Simulation summary

YRu2Si2 (I4/mmm)
functional: phonons alone in r2SCAN, at 300 K
mean free path of electrons at 300 K in r2SCAN: 9.1 nm

Lu2Hf3 (Cmcm)
functional: phonons alone in r2SCAN, at 300 K
mean free path of electrons at 300 K in r2SCAN: 2.8 nm

tetragonal Ta10NbPd (#123)
functional: phonons alone in r2SCAN, at 300 K
mean free path of electrons at 300 K in r2SCAN: 3.8 nm

B2 rhodium aluminide
functional: phonons alone in r2SCAN, at 300 K
mean free path of electrons at 300 K in r2SCAN: 58.9 nm

CrB-type vanadium monoboride (#63)
functional: phonons alone in r2SCAN, at 300 K
mean free path of electrons at 300 K in r2SCAN: 14.6 nm